Simulation summary

r²SCAN gives the (0 0 1) TlCu4S3 surface (P4/mmm) a work function of 3.62 eV. r²SCAN predicts that the (112) surface of NbPtSi (Pnma) has a work function of 4.72 eV. r²SCAN gives the (3 3 1) Ti2WPd surface (Fm-3m) a work function of 4.18 eV. r²SCAN+rVV10 gives the (0 0 1) Nb8Ru surface (Fmmm) a work function of 4.66 eV. r²SCAN gives the (3 1 0) Ba4ZnO surface (Immm) a work function of 2.34 eV. r²SCAN predicts that the (1 1 0) FeIrO4 surface (I4_1md) has a work function of 6.39 eV. r²SCAN gives the (10-1) surface of Ni7PdGe8 (P-1) (no spin) a work function of 4.62 eV. r²SCAN gives the (2-1-12) Cu8In surface (P-31m) a work function of 4.56 eV. r²SCAN gives the (01-12) V3N2 surface (R-3c) a work function of 3.41 eV. r²SCAN gives the (1 1 4) La3Rh4P4 surface (Immm) a work function of 3.41 eV. r²SCAN gives the (01-11) surface of Sc3CuGa2 (P-3m1) a work function of 3.43 eV. r²SCAN gives the (011) surface of Mg3Ir2P2 (Cmcm) a work function of 3.67 eV. r²SCAN gives the (0001) ordered Hf0.75Zr0.25 surface (P6_3/mmc) a work function of 4.39 eV. PBEsol predicts that the (02-21) surface of Zr2NiAl3 (R-3m) (no spin) has a work function of 4.02 eV. r²SCAN gives the (1 0 0) MnCoAl2 surface (I4/mmm) a work function of 4.78 eV. r²SCAN+rVV10 gives the (1 0 1) face of MoGe2 (molybdenum digermanide) (Pnma) a work function of 4.61 eV. r²SCAN gives the (11-20) Sc2Rh3In surface (P-3m1) a work function of 4.14 eV. r²SCAN gives the (110) surface of CaPr2 (I4/mmm) a work function of 2.80 eV. r²SCAN gives the (10-14) surface of Na3Pt7B2 (R-3m) a work function of 4.03 eV. r²SCAN+rVV10 predicts that the (10-17) surface of Y2SiTe (R-3m) has a work function of 4.28 eV. r²SCAN+rVV10 predicts that the (0 2 1) Ag2SbSe3 surface (C2/m) has a work function of 5.32 eV. r²SCAN predicts that the (0 1 0) Ti10O13 surface (C2/m) has a work function of 2.30 eV. r²SCAN predicts that the (0001) Ag3O surface (P-31m) has a work function of 4.71 eV. r²SCAN gives the (116) surface of TiCo4Ga3 (I4/mmm) a work function of 4.44 eV. r²SCAN gives the (3 3 1) cubic Laves phase YRh2 surface a work function of 3.48 eV. r²SCAN predicts that the (2 1 1) VCo surface (Pm-3m) has a work function of 4.05 eV. r²SCAN+rVV10 predicts that the (3 1 1) ZnAl2Si surface (P4/mmm) has a work function of 4.27 eV. r²SCAN gives the (1 1 0) Li10BaMg2 surface (Fmmm) a work function of 2.87 eV. r²SCAN predicts that the (1 1 2) ScRu4Ga3 surface (Pmmm) has a work function of 4.46 eV. r²SCAN+rVV10 predicts that the (110) surface of Li2SrBi2 (P4/nmm) has a work function of 3.93 eV. r²SCAN gives the (3 3 2) Mg2Au surface (I4/mcm) a work function of 3.80 eV. r²SCAN predicts that the (11-24) TaCrB4 surface (P6/mmm) has a work function of 4.60 eV.